low-cristobalite SiO2(101) surface with 4.9 F per 100 Å², etch step (*O)3SiF + H2O(g) → (*O)2SiF(OH) + *OH (H2O breaking the Si-O back bond), cell area 1.63 nm²; r2SCAN+rVV10 (remark: this method missed its lab check on barriers); activation energy from the adsorbed state 1.24 eV; transition-state energy relative to the separated reactants 0.89 eV; reverse barrier 0.60 eV; overall Ea (max. rise from any state to a later state) 1.24 eV
fluorine-passivated Si(100)-2×1 surface with one fluorine atom on each dimer atom, etch step (*Si)2(*SiF)Si• + HCl(g) → (*Si)2(*SiF)SiCl + H(g) (the dangling bond taking Cl from HCl), cell area 1.18 nm²; rev-vdW-DF2//r2SCAN+rVV10 (remark: r2SCAN+rVV10 missed its lab check on barriers; semilocal DFT tends to lower or remove radicals' barriers); activation energy from the adsorbed state 0.87 eV; transition-state energy relative to the separated reactants 0.59 eV; backward activation energy Ea,b (adsorbed products as reference) 0.12 eV; overall activation barrier including desorption (largest uphill energy difference from any state to a later one) 0.87 eV